{"formula": "cubic CsInBr3", "sg": "Fm-3m, #225", "xc": "r2SCAN+rVV10", "density [g cm⁻³]": 4.38, "energy relative to competing phases [meV per atom]": 17, "cohesive energy Ec [eV per atom]": 2.99}
{"formula": "Sr2CuH6", "sg": "I4/mmm", "xc": "DFT-r2SCAN", "density [g cm⁻³]": 4.04, "cohesive energy Ec [eV per atom]": 2.81, "DOS at the Fermi level [per eV per atom]": 0.12}
{"formula": "C15 ScFe2", "xc": "DFT-r2SCAN", "density [g cm⁻³]": 5.97, "energy relative to competing phases [meV per atom]": -76, "cohesive energy Ec [eV per atom]": 4.62, "DOS at the Fermi level [per eV per atom]": 0.63}
{"formula": "orthorhombic Li5CuSbAs", "sg": "Pmma, #51", "xc": "r2SCAN+rVV10", "density [g cm⁻³]": 3.63, "energy relative to competing phases [meV per atom]": 37, "cohesive energy Ec [eV per atom]": 2.88}
{"formula": "Rb4Cu2Mg5S8", "sg": "P-42m", "xc": "DFT-r2SCAN", "density [g cm⁻³]": 3.06, "energy relative to competing phases [meV per atom]": 29, "cohesive energy Ec [eV per atom]": 3.62}
{"formula": "tetragonal Pa2Rh6B", "sg": "P4/mmm, #123", "xc": "DFT-r2SCAN", "density [g cm⁻³]": 13.01, "energy relative to competing phases [meV per atom]": 53, "cohesive energy Ec [eV per atom]": 6.65, "DOS at the Fermi level [per eV per atom]": 0.47}
{"formula": "MgTa3H5", "sg": "Cm", "xc": "DFT-r2SCAN", "density [g cm⁻³]": 11.17, "energy relative to competing phases [meV per atom]": 11, "cohesive energy Ec [eV per atom]": 4.36, "DOS at the Fermi level [per eV per atom]": 0.13}
{"formula": "orthorhombic Co4InSe4", "sg": "Cmmm, #65", "xc": "DFT-r2SCAN", "density [g cm⁻³]": 5.59, "energy relative to competing phases [meV per atom]": 151, "cohesive energy Ec [eV per atom]": 3.70, "DOS at the Fermi level [per eV per atom]": 0.41}
{"formula": "rhombohedral RbScTe2", "sg": "R-3m, #166", "xc": "DFT-r2SCAN", "density [g cm⁻³]": 4.66, "cohesive energy Ec [eV per atom]": 3.80}
{"formula": "orthorhombic PrCr2B6", "sg": "Immm, #71", "xc": "DFT-PBE", "density [g cm⁻³]": 5.99, "energy relative to competing phases [meV per atom]": 22, "DOS at the Fermi level [per eV per atom]": 0.48}
{"formula": "orthorhombic Cs2HgSn", "sg": "Cmcm, #63", "xc": "r2SCAN+rVV10", "density [g cm⁻³]": 5.44, "energy relative to competing phases [meV per atom]": -19, "cohesive energy Ec [eV per atom]": 1.80}
{"formula": "hexagonal RbHg3Te", "sg": "P-6m2, #187", "xc": "DFT-r2SCAN", "density [g cm⁻³]": 7.59, "cohesive energy Ec [eV per atom]": 1.16, "DOS at the Fermi level [per eV per atom]": 0.42}
{"formula": "monoclinic TlAlF4", "sg": "C2/c, #15", "xc": "DFT-r2SCAN", "density [g cm⁻³]": 6.25, "energy relative to competing phases [meV per atom]": -26, "cohesive energy Ec [eV per atom]": 4.79, "lab value": "TlAlF4 (tetragonal, P4/mmm): density = 6.09 g/cm³"}
{"formula": "inverse spinel CuFe2O4", "sg": "Imma", "xc": "DFT-r2SCAN", "density [g cm⁻³]": 5.42, "energy relative to competing phases [meV per atom]": 25, "cohesive energy Ec [eV per atom]": 4.91, "lab value": "CuFe2O4 (spinel): density = 5.42 g/cm³ (293 K)"}
{"formula": "Fe4AlSi8", "sg": "P4/mmm", "xc": "DFT-r2SCAN", "density [g cm⁻³]": 4.73, "energy relative to competing phases [meV per atom]": 87, "cohesive energy Ec [eV per atom]": 4.76, "DOS at the Fermi level [per eV per atom]": 0.19}
{"formula": "monoclinic FeSnS3", "sg": "Cc, #9", "xc": "DFT-r2SCAN", "density [g cm⁻³]": 4.53, "energy relative to competing phases [meV per atom]": 84, "cohesive energy Ec [eV per atom]": 3.79}
{"formula": "monoclinic FeCrO2(OH)2", "sg": "P2_1/c, #14", "xc": "DFT-r2SCAN", "density [g cm⁻³]": 4.57, "energy relative to competing phases [meV per atom]": 24, "cohesive energy Ec [eV per atom]": 4.69}
{"formula": "hexagonal Na3ThCl7", "sg": "P6_3mc, #186", "xc": "r2SCAN+rVV10", "density [g cm⁻³]": 3.31, "energy relative to competing phases [meV per atom]": 43, "cohesive energy Ec [eV per atom]": 4.03}
{"formula": "orthorhombic Tl2MnFe2S5", "sg": "Imm2, #44", "xc": "DFT-r2SCAN", "density [g cm⁻³]": 5.41, "energy relative to competing phases [meV per atom]": 68, "cohesive energy Ec [eV per atom]": 3.77}
{"formula": "rhombohedral K3Cr4F12", "sg": "R-3m, #166", "xc": "r2SCAN+U", "density [g cm⁻³]": 3.36, "energy relative to competing phases [meV per atom]": 28}
{"formula": "orthorhombic CsNaFe2O4", "sg": "Pma2, #28", "xc": "DFT-PBE", "density [g cm⁻³]": 3.97, "energy relative to competing phases [meV per atom]": 20, "cohesive energy Ec [eV per atom]": 4.50}
{"formula": "cubic Sc6Rh8Pt8Si7", "sg": "Fm-3m, #225", "xc": "DFT-r2SCAN", "density [g cm⁻³]": 10.79, "energy relative to competing phases [meV per atom]": 113, "cohesive energy Ec [eV per atom]": 6.05, "DOS at the Fermi level [per eV per atom]": 0.47}
{"formula": "Cu2CdSe6", "sg": "P1", "case": "no spin", "xc": "DFT-r2SCAN", "density [g cm⁻³]": 6.23, "cohesive energy Ec [eV per atom]": 2.89, "DOS at the Fermi level [per eV per atom]": 0.41}
{"formula": "orthorhombic PbSnS2", "sg": "Pmc2_1, #26", "xc": "DFT-r2SCAN", "density [g cm⁻³]": 6.21, "energy relative to competing phases [meV per atom]": -1, "cohesive energy Ec [eV per atom]": 3.57, "lab value": "PbSnS2 (teallite, Pnma): density = 6.501 g/cm³"}
{"formula": "Fe3Cr2O7F7", "sg": "Cm", "xc": "DFT-PBE", "density [g cm⁻³]": 2.10, "energy relative to competing phases [meV per atom]": 26, "cohesive energy Ec [eV per atom]": 4.65}
{"formula": "trigonal Na7SnAs", "sg": "P3m1, #156", "xc": "DFT-PBE", "density [g cm⁻³]": 2.46, "energy relative to competing phases [meV per atom]": 60, "cohesive energy Ec [eV per atom]": 1.74, "DOS at the Fermi level [per eV per atom]": 0.21}
{"formula": "Ta2NiB6", "sg": "P6mm", "xc": "DFT-r2SCAN", "density [g cm⁻³]": 10.08, "cohesive energy Ec [eV per atom]": 6.86, "DOS at the Fermi level [per eV per atom]": 0.33}
{"formula": "cubic Sc2NiIr", "sg": "Fm-3m, #225", "xc": "DFT-r2SCAN", "density [g cm⁻³]": 8.75, "energy relative to competing phases [meV per atom]": -13, "cohesive energy Ec [eV per atom]": 5.78, "DOS at the Fermi level [per eV per atom]": 0.54}
{"formula": "orthorhombic RbAgS", "sg": "Cmcm, #63", "xc": "DFT-PBE", "density [g cm⁻³]": 3.16, "energy relative to competing phases [meV per atom]": -87, "cohesive energy Ec [eV per atom]": 2.83}
{"formula": "orthorhombic LaNiGa2", "sg": "Cmcm, #63", "xc": "r2SCAN+rVV10", "density [g cm⁻³]": 7.17, "energy relative to competing phases [meV per atom]": 9, "cohesive energy Ec [eV per atom]": 4.47, "DOS at the Fermi level [per eV per atom]": 0.76}
{"formula": "cubic K2NaAlF6", "sg": "Fm-3m, #225", "xc": "r2SCAN+rVV10", "density [g cm⁻³]": 3.10, "energy relative to competing phases [meV per atom]": -51, "cohesive energy Ec [eV per atom]": 4.72, "lab value": "density = 3.002 g/cm³ (elpasolite, calculated from X-ray cell)"}
{"formula": "FeCl3", "sg": "R-3c", "xc": "r2SCAN+U", "density [g cm⁻³]": 3.10, "energy relative to competing phases [meV per atom]": 82, "lab value": "FeCl3 (R-3): density = 2.898 g/cm³ (298 K)"}